crystal  symmetry  case  method  remark  result
HfZrO4  Pc  F on O's site next to N on O's site, polar orthorhombic phase, Hf and Zr in alternate (001) planes, charge -1, spin 1/2, on the O site with 1 Hf and 2 Zr at a mean 2.11 Å and the O site with 2 Hf and 2 Zr at a mean 2.19 Å, about C1 symmetry, nucleus: Zr with 7 O at 2.08 to 2.21 Å, 3.31 Å from the atom with the most spin  r2SCAN on HSE06 geometries  hardly checked against measurements for such a metal; much of the isotropic part may be the PAW potential's error; the isotropic part is numerically unsure by about 3 MHz; the orbital term is left out, and may be large; the isotropic part lacks core polarization; in a test radical the isotropic part was over 25% off the all-electron value  ⁹¹Zr isotropic hyperfine coupling constant 22.2 MHz
(100)-oriented Si0.5Ge0.5 with a 2×1 surface whose dimer atoms each carry one H  -  etch step (*Ge)2(*SiH)Ge• + Cl2(g) → (*Ge)2(*SiH)GeCl + Cl(g) (the dangling bond taking Cl from Cl2), supercell cross-section 1.22 nm²  HSE06-D3(BJ)//r2SCAN+rVV10  not checked against measurements; one random arrangement of the alloy; without the halogen atom's spin-orbit coupling  ΔE_ads prior to reaction (< 0 when bound) -0.32 eV
α-cristobalite SiO2(101) with 4.9 single silanols per nm²  -  reaction O-Si(SiCl3)Cl2* + glycol → O-Si(SiCl3)Cl(OCH2CH2OH)* + HCl (co-reactant's ligand exchange; following O-H* + Si2Cl6 → O-Si(SiCl3)Cl2* + HCl; the grafted Si is bonded to one O of the surface; SiCl3 = trichlorosilyl), 1.63 nm² cell  transition-state theory on RPBE//r2SCAN+rVV10  r2SCAN+rVV10 missed its lab check on barriers; a higher saddle may lie on the way  log10 of the barrier-crossing rate in s⁻¹ per vacant site from the gas phase at 100 °C and 1 Torr -10.7; log10 of the barrier-crossing rate in s⁻¹ per vacant site from the gas phase at 200 °C and 1 Torr -8.8; log10 of the barrier-crossing rate in s⁻¹ per vacant site from the gas phase at 300 °C and 1 Torr -7.6; log10 of the barrier-crossing rate in s⁻¹ per vacant site from the gas phase at 400 °C and 1 Torr -6.7
formation of RuH(CH2CHCHCH2)(OH)(CO)2 from Ru(CH2CHCHCH2)(CO)2 and H2O by gas-phase oxidative addition  -  -  transition-state theory with Eckart tunneling on PBE0-D3(BJ)//ωB97X-D3(BJ)  the same calculation in ωB97M-V missed its lab check on rates; part of the path wasn't followed, so the barrier may be higher; may be far slower at low pressure  log10 rate constant (cm3 molecule-1 s-1, 100 °C, high-P limit) -28.2; log10 rate constant (cm3 molecule-1 s-1, 200 °C, high-P limit) -25.2; log10 rate constant (cm3 molecule-1 s-1, 300 °C, high-P limit) -23.1; log10 rate constant (cm3 molecule-1 s-1, 400 °C, high-P limit) -21.7